First-principles data

| compound | symmetry | case | theory | remark | result |
|---|---|---|---|---|---|
| Sr2ScZrO6 | P2_1/c | (010) slab, 8.7 Å film | HISS | - | work function 7.41 eV |
| Cd4S3Te | Cm | - | r²SCAN+rVV10 | - | mean electron mass 0.13 m_e |
| Au8Al | I4/mmm | - | PET-OMAD-S (machine-learned potential) | - | shear modulus (Hill average) 19.07 GPa; Young's modulus (Hill average) 55.02 GPa; elastic constant C11 182.9 GPa; elastic constant C12 143.5 GPa; elastic constant C13 152.5 GPa; elastic constant C33 174.3 GPa |
| Ga2PAs | Pmc2_1 | - | DFT (PBEsol) | - | hole mass (harmonic mean over directions) 0.180 m_e |
| Sr2TlSbO6 | R-3 | neutral H interstitial, 30-atom cell, from the pure elements | BLYP+D3 | doubtful: it includes the strain energy of another functional's geometry | defect formation energy -0.40 eV |
| HfZr2PtTe8 | P3m1 | neutral Zr vacancy (site 2 of 2), 36-atom cell, from the pure elements | r²SCAN+D3(BJ) | doubtful: the cell's symmetry or starting geometry may have kept it from a lower structure | defect formation energy 5.62 eV |
| BaRhTeO6 | P312 | (11-20) surface, 7.8 Å film | DFT (PBEsol) | - | surface energy 1.05 J/m2 |
| BaH2TeO2F4 | Pmn2_1 | substitutional Sb on the Te site, 1 in 4 | r²SCAN+D3(BJ) | doubtful: it includes the strain energy of another functional's geometry | substitution energy -0.23 eV |